Calculations on the reaction Si-Si + NH3 → Si-NH2 + H-Si of one molecule with one Si-Si bond in silicon-rich hydrogenated amorphous silicon nitride (SiN:H) with 13% H (modelled as Si52N56H16) (at one 2.43 Å bond picked for a low transition state, with the attacked Si bonded to 3 N and 1 Si, and the leaving Si to 1 H, 2 N and 1 Si at angles of 106°, 110° and 117° to the bond) with PBE0-D3(BJ) on r2SCAN+rVV10 geometries (remark: not checked against measurements; the glass is a bond-switching model) yield a pre-reactive complex energy relative to the separated reactants (free molecule and empty glass) of -0.48 eV.

Calculations on the reaction Al(CH3)2Cl* → Al(CH3)Cl* + CH3* on Al-terminated γ-TiAl(110) precovered with 17.5 Al per nm² (supercell area of 1.37 nm²) with optB88-vdW//rev-vdW-DF2 (remark: the same calculation in rev-vdW-DF2 missed its lab check on clean surfaces' barriers; the barrier may be too high, as the path starts above the reactants' lowest state) yield a saddle-point energy with respect to the gaseous reactant of -0.59 eV and a ΔΔE_TS (covered − clean, each vs. gas phase) of 0.61 eV.